Calculated properties

crystal  case  functional  remark  ΔE_ads, reactive, from the gas phase (exothermic < 0) [eV]
ZnEt2 adsorbed on bare Pd(111)  coverage 0.95 per nm², reacted: split into ZnC2H5 (on Pd) and C2H5 (on Pd), 1 Zn-C bond opened  vdW-DF2  the same calculation in r2SCAN+rVV10 missed its lab check  -1.86
acetic acid adsorbed on bare monoclinic HfO2(001)  coverage 0.95 per nm², reacted: split into C2H3O (on Hf and O) and OH (on Hf), 1 C-O bond opened  r²SCAN+rVV10  the surface is metastable, as it has a lower form; other products may be lower  -3.71
N2O adsorbed on bare Ge(100), with buckled dimers (p(2×2))  coverage 0.78 per nm², reacted: split into N2 (unbound) and O (on Ge), 1 N-O bond opened  ωB97M-V//r²SCAN+rVV10  the same calculation in r2SCAN+rVV10 missed its lab check; other products may be lower  -3.72
Hf(NMe2)4 adsorbed on bare TiN(111), ending in Ti  coverage 0.68 per nm², reacted: split into HfC8H23N4 (on Ti) and H (on Ti), 2 C-H bonds opened and 1 Hf-H bond formed  vdW-DF2  the same calculation in r2SCAN+rVV10 missed its lab check; other products may be lower  -5.08
SiHMe3 adsorbed on bare Mo(110)  coverage 0.89 per nm², reacted: split into SiC3H9 (on Mo) and H (on Mo), 1 Si-H bond opened  r²SCAN+rVV10  this method missed its lab check; other products may be lower  -2.18
acetylacetone (enol) adsorbed on hydroxylated hexagonal La2O3(0001), with 10.0 OH per nm²  coverage 0.83 per nm², reacted: split into C5H7O2 (on La) and H (on O), 1 O-H bond opened  HSE06-D3//r²SCAN+rVV10  not checked against measurements; one of several forms of this termination; the surface is metastable, as it has a lower form; other products may be lower  -1.71
ClF on the bare copper (111) surface  coverage 1.14 per nm², reacted: split into F (on Cu) and Cl (on Cu), 1 Cl-F bond opened  vdW-DF2  the same calculation in r2SCAN+rVV10 missed its lab check  -4.16
MeOH adsorbed on bare β-Si3N4(0001)  coverage 0.67 per nm², reacted: split into CH3O (on Si) and H (on N), 1 O-H bond opened  r²SCAN+rVV10  not checked against measurements; the surface is metastable, as it has a lower form  -3.98